Calculated properties

| formula | symmetry | system | method | remark | result | experiment |
|---|---|---|---|---|---|---|
| WMo2N3 | P-6m2 | (11-20) surface, 4.3 Å film | DFT (PBEsol) | - | nearest-neighbor distance averaged over all atoms 2.067 Å; film thickness (nucleus to nucleus) 2.686 Å; minimum distance between any two atoms 2.030 Å | - |
| ordered Hf0.5Ti0.5N | Pmmm, No. 47 | S dopant on a N site (SN) (next to 2 Hf and 4 Ti), +0.5% (100) biaxial strain ({110} of the parent cubic lattice), 1 out of 16 replaced | PET-OMat-S (machine-learned potential) | - | substitutional energy 2.28 eV | - |
| In2GaP3(100) surface | I-4m2, No. 119 | t_film = 4.1 Å | HSE06@PBE | - | theoretical minimum vertical band gap 2.240 eV | - |
| BN | P-6m2, No. 187 | freestanding sheet, layer count 2 | HSE06@PBE | doubtful | EA 0.96 eV | BN (cubic, F-43m): electron affinity = -0.3 eV |
| TiNbC2 | P4/mmm, No. 123 | - | DFT (r2SCAN) | - | DOS near EF (about ±0.4 eV) 0.296 states/eV per atom | - |
| TiTaNb2N4 | P3m1 | neutral Ta vacancy, 32-atom cell, from the pure elements | DFT (PBEsol) | - | energy of formation 3.74 eV | - |
| ThOS(100) surface | P4/nmm, No. 129 | t_film = 5.9 Å | TPSS | doubtful: it includes the strain energy of another functional's geometry | surface formation energy 1.17 J/m^2 | - |
| SrIn2 | Cmcm, No. 63 | Ca dopant on a Sr site (CaSr), 1/8 substitution | DFT (PBE) | - | DOS near EF (about ±0.4 eV) 0.195 states/eV per atom | - |
| Li2Ag5(100) surface | C2/m, No. 12 | t_film = 4.9 Å | DFT (PBE) | - | nearest-neighbor distance averaged over all atoms 2.821 Å; film thickness (nucleus to nucleus) 4.064 Å; minimum distance between any two atoms 2.807 Å | - |
| CoCu4(100) surface | C2/m, No. 12 | t_film = 7.3 Å | DFT (PBEsol) | - | net magnetic moment μ 0.30 μB/atom | - |
| FeS | - | freestanding sheet | DFT-LDA | - | DOS near EF (about ±0.4 eV) 0.537 states/eV per atom | - |
| Sb4Se3Te3 | Pm | - | PBE+D3(BJ) | - | average volume per atom 29.5 Å3/atom | - |
| YGa2(11-20) surface | P6/mmm, No. 191 | t_film = 6.4 Å | DFT (PBEsol) | - | theoretical VBM–CBM gap 0.00 eV | bulk YGa2 (C32, P6/mmm): band gap = 0 eV (a metal, no gap) |
| LuOF(0001) surface | R-3m, No. 166 | t_film = 6.2 Å | DFT (PBEsol) | - | theoretical VBM–CBM gap 4.40 eV | - |
| wurtzite ZnTe(11-20) surface | - | t_film = 8.7 Å | LDA+U | doubtful: it includes the strain energy of another functional's geometry | surface formation energy 0.39 J/m^2 | ZnTe (F-43m): surface energy = 0.56 J/m² ((110) face, fracture energy, fracture experiments) |
| BiSbSeTe2 | R3m, No. 160 | freestanding sheet, layer count 2 | PBEsol+D3 | doubtful | EA 4.65 eV | - |